Calculated properties

compound; space group; case; method; calculated bandgap [eV]; expt.
LiNbO3; R-3c; on the lattice of LiUO3; HSE06 hybrid DFT; 3.0; unstrained LiNbO3 (R3c): optical gap = 3.79 eV